We ran r²SCAN+rVV10 on a surface O atom (bonded to 2 Hf, and to Zr of the adsorbate; 0.2 Å above the adsorbate-free surface's top heavy atom) beside intact adsorbed ZrCl4 on clean monoclinic HfO₂(001) surface (coverage 0.95 per nm²) (remark: the surface is metastable, as it has a lower form; partly dissociated, with a bond stretched by over 18%; a bond of the surface opens) and found that its smallest bond length d(O–Hf) is 2.08 Å, its max. O-Hf bond distance is 2.13 Å and its surface–adsorbate O–Zr bond length is 2.00 Å.